DFT results

We ran PBEsol ΔSCF on HSE06 geometries on a Hf atom (bonded to 6 O at 2.00 to 2.18 Å; 2.3 Å from the defect's centre; 1.1 Å into the monoclinic HfO2 from the interface) at an O vacancy (charge +2; 0.6 Å into the amorphous SiO2 from the interface) in a stack of monoclinic HfO2(001)/amorphous SiO2 stack (remark: atoms' shifts narrowly missed their lab check; one small model of the interface; atoms move off their sites; the frozen core made Hf's shifts 21% too large in test molecules) and found that its Hf 4f BE shift vs. the mean BE inside defect-free m-HfO2 is 1.02 eV, its initial-state term of ΔE_B(Hf 4f) relative to the mean E_B inside defect-free monoclinic HfO2 is 0.89 eV and its final-state contribution to the Hf 4f core-level shift relative to the average line inside defect-free monoclinic HfO2 is 0.13 eV.
We ran HSE06 ΔSCF on a Hf atom (bonded to 5 O at 1.95 to 2.50 Å and 1 N at 2.22 Å; bonded to the added N; 1.0 Å into the amorphous HfO2 from the interface) at an O vacancy with added NH (charge +5; spin moment 1 μB; 1.3 Å into the amorphous In2O3 from the interface) in a stack of non-crystalline HfO2 layer over a non-crystalline In2O3 underlayer (remark: atoms' shifts narrowly missed their lab check; one small model of the interface; the mean of any spin-split line; includes a wider rearrangement of the stack; atoms move off their sites; the passivant doesn't stay bonded at the defect; the frozen core made Hf's shifts 21% too large in test molecules) and found that its ΔBE (Hf 4f, same atom, with defect minus without) is 1.15 eV.